First-principles data

Within r2SCAN meta-GGA, Ni guest atoms at the symmetric (10$\bar{1}$1)[1$\bar{2}$10] tilt boundary of hcp Ru (on Ru sites, solute coverage 1.52 atoms/nm²) is found to have a shortest Ni-Ru distance of 2.51 Å, a Bader charge of the Ni solute of -0.02 e and an expansion normal to the boundary, relative to the clean one of -0.03 Å.
Within PBEsol on HSE06 geometries, the model's 2 O atoms bonded to two Hf and one In in the amorphous HfO2 in a stack of amorphous HfO2 on amorphous InGaZnO4 (remark: atoms' shifts narrowly missed their lab check; one small model of the interface; the band offset between the layers probably has the wrong sign) is found to have a mean initial-state O 1s binding-energy shift (relative to the mean line inside the amorphous InGaZnO4) of -1.05 eV, a lowest initial-state O 1s binding-energy shift (relative to the mean line inside the amorphous InGaZnO4) of -1.25 eV and a highest initial-state O 1s binding-energy shift (relative to the mean line inside the amorphous InGaZnO4) of -0.86 eV.
the dissociation AlH$_2$(Me-amd)* → AlH$_2$* + Me-amd* on the Ir(111) surface (Me-amd: N,N'-dimethylacetamidinate) was studied in r2SCAN+rVV10//rev-vdW-DF2 (remark: the same calculation in rev-vdW-DF2 missed its lab check; a bond is so stretched that an adsorbate may be little more than its pieces), where its activation barrier from the adsorbed reactant equals 0.68 eV.
Within PBE0-D3(BJ) on r2SCAN+rVV10 geometries, one H2 molecule in glassy Al$_2$O$_3$ (closest guest–host pair H···O at 1.95 Å, in one cell's bottleneck, bounded by a ring of 5 Al plus 5 O and centred 1.83 Å from the nearest atom of the glass without the guest) (remark: not checked against measurements; a learned potential made the glass) is found to have a barrier to permeation (highest point of the easiest path through the glass, relative to the free gas) of 1.75 eV and a barrier to diffusion (highest point of the easiest path through the glass, relative to the lowest site) of 1.64 eV.